ωB97M-V/SMD//B3LYP-D4 gives the first intermediate in the aqueous cleavage of the Si-N bond of Si(NH2)2(OH)-NHSiH3 (a cluster model of silicon nitride) by acid hydrolysis with H3O⁺ (6 further explicit waters, etchant at 1 mol/L, associative path; at this point: adduct) a Wiberg bond index (WBI) for the Si-N bond to the departing group of 0.78, an intrinsic atomic orbital (IAO) charge on the Si center of 1.76 e and a charge of the departing N atom in the intrinsic atomic orbital basis of -1.18 e. ωB97M-V/SMD//B3LYP-D4 gives the second intermediate in the aqueous cleavage of the Si-N bond of Si(NH2)F2-N(SiH3)2 (a cluster model of silicon nitride) by two HF (3 further explicit waters, etchant at 1 mol/L, its parts already together, associative path; at this point: adduct) a Wiberg bond index (WBI) for the Si-N bond to the departing group of 0.61, an intrinsic atomic orbital (IAO) charge on the Si center of 1.91 e and a charge of the departing N atom in the intrinsic atomic orbital basis of -1.33 e. ωB97M-V/SMD//B3LYP-D4 predicts that the third intermediate in the aqueous cleavage of the Si-N bond of Si(NHSiH3)(NH2)2-NHSiH3 (a cluster model of silicon nitride) by water (3 further explicit waters, in pure water, associative path; at this point: adduct) has a Wiberg bond index (WBI) for the Si-N bond to the departing group of 0.71 and a charge of the departing N atom in the intrinsic atomic orbital basis of -1.19 e. ωB97M-V/SMD//B3LYP-D4 gives the second transition state in the aqueous cleavage of the Si-N bond of Si(NH2)2F-N(SiH3)2 (a cluster model of silicon nitride) by water (helped by NH3) (3 further explicit waters, etchant at 1 mol/L, associative path; at this point: H transfer) a Wiberg bond index (WBI) for the Si-N bond to the departing group of 0.68, an intrinsic atomic orbital (IAO) charge on the Si center of 1.78 e and a charge of the departing N atom in the intrinsic atomic orbital basis of -1.33 e. ωB97M-V/SMD//B3LYP-D4 gives the earliest intermediate in the cleavage of the Si-N bond joining Si(CH$_{3}$)(NH$_{2}$)$_{2}$ to NHSiH$_{3}$ (a SiCN cluster model) by aqueous HF$_{2}$⁻ accompanied by NH$_{4}$⁺ (3 further explicit waters, etchant at 1 mol/L, its parts already together, associative path; at this point: adduct) a Wiberg bond index (WBI) for the Si-N bond to the departing group of 0.76, an intrinsic atomic orbital (IAO) charge on the Si center of 1.71 e, a charge of the departing N atom in the intrinsic atomic orbital basis of -1.18 e and a Si-F Wiberg bond order (new bond) of 0.46. ωB97M-V/SMD//B3LYP-D4 predicts that TS1 for Si–N bond cleavage in Si(NHSiH$_{3}$)F$_{2}$–NHSiH$_{3}$ (silicon nitride cluster model) by H$_{2}$PO$_{4}$⁻ in water (3 further explicit waters, etchant at 1 mol/L, associative path; at this point: Si-O forms) has a Wiberg bond index (WBI) for the Si-N bond to the departing group of 0.73, an intrinsic atomic orbital (IAO) charge on the Si center of 1.92 e, a charge of the departing N atom in the intrinsic atomic orbital basis of -1.18 e and a WBI(Si–O, forming) of 0.16. ωB97M-V/SMD//B3LYP-D4 predicts that the third transition state in the aqueous cleavage of the Si-N bond of Si(NH2)F2-NHSiH3 (a cluster model of silicon nitride) by HF with HCl (3 further explicit waters, etchant at 1 mol/L, its parts already together, associative path; at this point: Si-O forms) has a Wiberg bond index (WBI) for the Si-N bond to the departing group of 0.53, an intrinsic atomic orbital (IAO) charge on the Si center of 2.00 e, a charge of the departing N atom in the intrinsic atomic orbital basis of -0.94 e and a WBI(Si–O, forming) of 0.05. ωB97M-V/SMD//B3LYP-D4 gives the first intermediate (IM1) of the aqueous SiF$_{3}$-NHCH$_{3}$ + HF reaction (Si–N cleavage, SiCN cluster model) (3 further explicit waters, etchant at 1 mol/L, associative path; at this point: adduct) a Wiberg bond index (WBI) for the Si-N bond to the departing group of 0.74, an intrinsic atomic orbital (IAO) charge on the Si center of 2.00 e and a charge of the departing N atom in the intrinsic atomic orbital basis of -0.86 e. ωB97M-V/SMD//B3LYP-D4 gives the first saddle point for aqueous F⁻ etching of the Si-N bond of Si(OH)$_{3}$-NHSiH$_{3}$, modelling silicon nitride (6 further explicit waters, etchant at 1 mol/L, associative path; at this point: Si-F forms) a Wiberg bond index (WBI) for the Si-N bond to the departing group of 0.78, an intrinsic atomic orbital (IAO) charge on the Si center of 1.86 e, a charge of the departing N atom in the intrinsic atomic orbital basis of -1.19 e and a WBI(Si–F, forming) of 0.20. ωB97M-V/SMD//B3LYP-D4 gives TS2 for cleavage of the Si–N bond of Si(OH)$_{3}$–NH$_{2}$ (silicon nitride cluster model) by aqueous HF (6 further explicit waters, etchant at 1 mol/L, associative path; at this point: Si-N breaks and H transfer) a Wiberg bond index (WBI) for the Si-N bond to the departing group of 0.18, an intrinsic atomic orbital (IAO) charge on the Si center of 1.95 e and a charge of the departing N atom in the intrinsic atomic orbital basis of -0.82 e. ωB97M-V/SMD//B3LYP-D4 gives the first intermediate in the aqueous cleavage of the Si-N bond of Si(NH2)F2-NHSiH3 (a cluster model of silicon nitride) by HF with H3PO4 (3 further explicit waters, etchant at 1 mol/L, its parts already together, associative path; at this point: adduct) a Wiberg bond index (WBI) for the Si-N bond to the departing group of 0.81, an intrinsic atomic orbital (IAO) charge on the Si center of 1.91 e, a charge of the departing N atom in the intrinsic atomic orbital basis of -1.19 e and a Si-O Wiberg bond order (new bond) of 0.62.